Simulation summary

According to r²SCAN, Li4Sr2PbSn intermetallic (space group Pmm2, No. 25) has a volume-specific absorption cross-section σ_abs/V of a small sphere in H₂O (400–700 nm) of 15 μm²/μm³ and a volume-specific absorption cross-section σ_abs/V of a small sphere in H₂O (700–1350 nm) of 1.2 μm²/μm³.
According to r²SCAN, BaLa4In5 intermetallic (space group P4/mmm, No. 123) has a volume-specific absorption cross-section σ_abs/V of a small sphere in H₂O (400–700 nm) of 21 μm²/μm³ and a volume-specific absorption cross-section σ_abs/V of a small sphere in H₂O (700–1350 nm) of 4.5 μm²/μm³.
According to r²SCAN, Mg2InGa2 intermetallic (space group P4/mbm, No. 127) has a volume-specific absorption cross-section σ_abs/V of a small sphere in H₂O (400–700 nm) of 8.4 μm²/μm³ and a volume-specific absorption cross-section σ_abs/V of a small sphere in H₂O (700–1350 nm) of 1.1 μm²/μm³.
According to r²SCAN, SrIrAl5 intermetallic (space group P4/mmm, No. 123) has a volume-specific absorption cross-section σ_abs/V of a small sphere in H₂O (400–700 nm) of 17 μm²/μm³ and a volume-specific absorption cross-section σ_abs/V of a small sphere in H₂O (700–1350 nm) of 5.5 μm²/μm³.
According to r²SCAN, ZrOsSi (zirconium osmium silicide) (space group Pnma, No. 62) has a volume-specific absorption cross-section σ_abs/V of a small sphere in H₂O (400–700 nm) of 9.8 μm²/μm³ and a volume-specific absorption cross-section σ_abs/V of a small sphere in H₂O (700–1350 nm) of 4.0 μm²/μm³.
According to r²SCAN, CaPt5P (calcium platinum phosphide) (space group P4/mmm, No. 123) has a volume-specific absorption cross-section σ_abs/V of a small sphere in H₂O (400–700 nm) of 12 μm²/μm³ and a volume-specific absorption cross-section σ_abs/V of a small sphere in H₂O (700–1350 nm) of 4.1 μm²/μm³.
According to r²SCAN, Rh2Ga2Ge (space group P-3m1) has a volume-specific absorption cross-section σ_abs/V of a small sphere in H₂O (400–700 nm) of 15 μm²/μm³ and a volume-specific absorption cross-section σ_abs/V of a small sphere in H₂O (700–1350 nm) of 9.1 μm²/μm³.
According to r²SCAN, LaCuAuSi2 (lanthanum copper gold silicide) (space group I-4m2, No. 119) has a volume-specific absorption cross-section σ_abs/V of a small sphere in H₂O (400–700 nm) of 14 μm²/μm³ and a volume-specific absorption cross-section σ_abs/V of a small sphere in H₂O (700–1350 nm) of 6.5 μm²/μm³.
According to r²SCAN, VRhGe (space group P4/nmm) has a volume-specific absorption cross-section σ_abs/V of a small sphere in H₂O (400–700 nm) of 11 μm²/μm³ and a volume-specific absorption cross-section σ_abs/V of a small sphere in H₂O (700–1350 nm) of 2.8 μm²/μm³.
According to r²SCAN+rVV10, InSb2Se (space group P2_1/m, No. 11) has a volume-specific absorption cross-section σ_abs/V of a small sphere in H₂O (400–700 nm) of 12 μm²/μm³ and a volume-specific absorption cross-section σ_abs/V of a small sphere in H₂O (700–1350 nm) of 4.2 μm²/μm³.
According to r²SCAN, NbVW2 (space group Immm) has a volume-specific absorption cross-section σ_abs/V of a small sphere in H₂O (400–700 nm) of 12 μm²/μm³ and a volume-specific absorption cross-section σ_abs/V of a small sphere in H₂O (700–1350 nm) of 4.3 μm²/μm³.
At the r²SCAN level, PdGaSb (space group P42/mmc) shows a volume-specific absorption cross-section σ_abs/V of a small sphere in H₂O (400–700 nm) of 17 μm²/μm³ and a volume-specific absorption cross-section σ_abs/V of a small sphere in H₂O (700–1350 nm) of 4.0 μm²/μm³.